Within DFT (r2SCAN), Zr3Pd7Si4 in C2/m, #12 is found to have an ε″ (interband, 3 eV) of 14 and an ε″ (interband, 5 eV) of 7.6.
Within DFT (r2SCAN), CaZnIn3 in I4mm is found to have a reflectance (λ = 450 nm) of 73 %, a reflectance (λ = 550 nm) of 62 %, a reflectance (λ = 633 nm) of 62 % and a reflectance (λ = 650 nm) of 63 %.
PtGe2 in Pnnm, #58 was studied in DFT (r2SCAN), where its distance between nearest germanium atoms equals 2.50 Å and its shortest Pt–Ge distance equals 2.52 Å.
Within DFT (r2SCAN), GdAcO3 in Pnma, #62 is found to have a cell volume per atom of 16.5 Å³/atom.